DFT results

corundum (alumina), C substitutional on O neighboring interstitial Cu, charge 0, spin 1/2, about C1 symmetry, nucleus: O with 4 Al at 1.85 to 2.10 Å and 1 Cu at 2.10 Å, 2.1 Å from the atom with the most spin | HSE06 | oxygen-17 hyperfine interaction tensor eigenvalue closest to zero -15.3 MHz | intermediate-magnitude principal value of the ¹⁷O hyperfine tensor -15.5 MHz | largest-magnitude principal value of the ¹⁷O hyperfine tensor -33.1 MHz | core-polarization contribution to the ¹⁷O isotropic hyperfine coupling constant 4.30 MHz
ordered Hf0.5Zr0.5O2 (space group Pc), Sr substitutional on Hf neighboring an O vacancy defect, polar orthorhombic phase, Hf and Zr in alternate (001) planes, charge -1, spin 1/2, on the O site with 2 Hf and 1 Zr at a mean 2.11 Å, about C1 symmetry, nucleus: O with 2 Hf at 2.04 to 2.26 Å and 2 Zr at 2.15 to 2.27 Å, 5.48 Å from the atom with the most spin | HSE06 | oxygen-17 hyperfine interaction tensor eigenvalue closest to zero -7.81 MHz | intermediate-magnitude principal value of the ¹⁷O hyperfine tensor -7.86 MHz | largest-magnitude principal value of the ¹⁷O hyperfine tensor -12.0 MHz | core-polarization contribution to the ¹⁷O isotropic hyperfine coupling constant 0.91 MHz